At the r2SCAN+rVV10 level, Hf2ZrCo [Cmc2_1] (uniaxial ε_[100] = -2.4%, ε_⊥ = 0) shows a mean density of states in a window of roughly ±0.2 eV centred on E_F of 1.094 states/eV per atom.
According to vdW-DF-cx, La2AuCdSi2 [P-6m2] (constrained to the La2AuZnSi2 lattice) has a mean density of states in a window of roughly ±0.2 eV centred on E_F of 0.832 states/eV per atom.
According to r2SCAN, PbTiS3 [Pm-3m] has a mean density of states in a window of roughly ±0.2 eV centred on E_F of 0.224 states/eV per atom.
According to WC, Ta5Pd2 [I4/mmm] has a mean density of states in a window of roughly ±0.2 eV centred on E_F of 0.839 states/eV per atom.
According to PBEsol, Mg2TiPb [P4/mmm] has a mean density of states in a window of roughly ±0.2 eV centred on E_F of 0.667 states/eV per atom, an average band velocity magnitude at E_F of 3.689 10⁵ m/s, a polycrystalline shear modulus in the Voigt-Reuss-Hill approximation of 43.75 GPa, a Hill-averaged Young's modulus of 107.6 GPa, an elastic stiffness constant C11 of 115.8 GPa and an elastic stiffness constant C12 of 54.17 GPa.
According to PBEsol, Rh4Fe [R-3m] (remark: doubtful) has a mean density of states in a window of roughly ±0.2 eV centred on E_F of 1.286 states/eV per atom and a largest on-site spin moment of 2.560 μ_B.
At the MVS level, LaNb2Al4 [I4/mmm] shows a mean density of states in a window of roughly ±0.2 eV centred on E_F of 0.760 states/eV per atom.
At the r2SCAN+SOC level, SrPdCuAsSb [P4/nmm] (remark: doubtful) shows a mean density of states in a window of roughly ±0.2 eV centred on E_F of 0.386 states/eV per atom.
At the LAK level, Pt4Cu3Al [I4/mmm] shows a mean density of states in a window of roughly ±0.2 eV centred on E_F of 0.379 states/eV per atom.
According to TM, MgTaPd2 [Cmmm] (constrained to the MgZrPd2 lattice) has a mean density of states in a window of roughly ±0.2 eV centred on E_F of 0.745 states/eV per atom.
According to HSE12+SOC, LaPdSi2 [Cmcm] (remark: doubtful: the k-mesh, or the interpolation on it, may be too coarse) has a mean density of states in a window of roughly ±0.2 eV centred on E_F of 0.312 states/eV per atom.
According to LDA, L12 YPd3 has a mean density of states in a window of roughly ±0.2 eV centred on E_F of 0.526 states/eV per atom and an average band velocity magnitude at E_F of 4.299 10⁵ m/s.